Calculated properties

| Compound | System | Functional | Remark | Result |
|---|---|---|---|---|
| reaction Ru(C2H5)Cp(CO)2* → Ru(cyclo[CCHCHCHCH])(C2H5)(CO)2* + H* on Ru(10-15) precovered with 8.9 O per nm² | surface cell area 1.69 nm² | r2SCAN+rVV10//rev-vdW-DF2 | the same calculation in rev-vdW-DF2 missed its lab check on clean surfaces' barriers; the layer rearranges into a higher form than its reference, and a lower one may exist; the layer has a lower arrangement that the search missed; the search may have missed a lower arrangement of the layer | barrier height from the adsorbed reactant to the transition state 0.71 eV |
| decomposition of surface-bound CH<sub>2</sub>CHCHC to surface-bound CHCHCHC and hydrogen adatom on Ir(100) | - | optB88-vdW//rev-vdW-DF2 | the same calculation in rev-vdW-DF2 missed its lab check | barrier height from the adsorbed reactant to the transition state 0.31 eV |
| MoSi<sub>2</sub>(110) surface step SiBr<sub>2</sub>I<sub>2</sub>(a) → SiBrI<sub>2</sub>(a) + Br(a) (tetragonal phase, Mo/Si-terminated) | - | rev-vdW-DF2 | this method missed its lab check; the barrier may be too low, as DFT didn't follow the whole path | barrier height from the adsorbed reactant to the transition state 0.24 eV; transition-state level on the energy profile, with the gas-phase reactant as zero -2.74 eV |
| the reaction chd* → cyclo[CH2CHCHCHCHCH]* + H* on Mo(110) precovered with 2.3 (EtCp) per nm² | 1.75 nm² cell, chd: 1,3-cyclohexadiene | rev-vdW-DF2 | this method missed its lab check on clean surfaces' barriers | barrier height from the adsorbed reactant to the transition state 0.19 eV |
| reaction (CH3)2NNH2* → N(CH3)2* + NH2* on Rh(111) precovered with 1.3 hfac per nm² | 1.57 nm² cell, hfac: hexafluoroacetylacetonate | rev-vdW-DF2 | this method missed its lab check on clean surfaces' barriers | barrier height from the adsorbed reactant to the transition state 0.62 eV |
| reaction Ru(Me-amd)2(CO)2* → Ru(CH3NC(CH3)NCH2)(Me-amd)(CO)2* + H* on Al/Ru-terminated RuAl(110) | Me-amd: N,N'-dimethylacetamidinate | optB88-vdW//rev-vdW-DF2 | the same calculation in rev-vdW-DF2 missed its lab check | barrier height from the adsorbed reactant to the transition state 0.39 eV; transition-state level on the energy profile, with the gas-phase reactant as zero -3.76 eV |
| CH<sub>3</sub>C(CH)CH<sub>3</sub>* → CH<sub>3</sub>C(C)CH<sub>3</sub>* + H* step on Al-terminated D0₂₃-ZrAl<sub>3</sub>(110) | - | RPBE//rev-vdW-DF2 | - | barrier height from the adsorbed reactant to the transition state 1.13 eV |
| reaction Al(CH3CH(CH2)CH3)3* → Al(CH3CH(CH2)CH3)2* + CH3CH(CH2)CH3* on Al/Ni-terminated NiAl(110) precovered with 1.8 dmap per nm² | 1.64 nm² cell, dmap: 1-dimethylamino-2-propoxide | r2SCAN+rVV10//rev-vdW-DF2 | the same calculation in rev-vdW-DF2 missed its lab check on clean surfaces' barriers; the layer rearranges into a higher form than its reference, and a lower one may exist; the search may have missed a lower arrangement of the layer | barrier height from the adsorbed reactant to the transition state 0.48 eV |